hexagonal zinc sulfide / GW (G0W0 from PBE) / calculated band gap 3.44 eV [measured: band gap = 3.91 eV (2H, 2 K, gap at Gamma)]
wurtzite zinc selenide, +1.5% equibiaxial strain in (0001) / PBE+D3(BJ) / strain-induced change in total energy 3.919 meV/atom / mean in-plane stress (negative in compression) 1.836 GPa